H⁺ fragment ion production via e⁻ + HSCH$_2$CH$_2$SH → HSCH$_2$CH$_2$S + H⁺ + 2e⁻ in the gas phase, parent molecule: 1,2-ethanedithiol by PBE0-D3(BJ)//ωB97X-D3(BJ) (remark: not checked against measurements) → thermodynamic threshold energy at 0 K 17.20 eV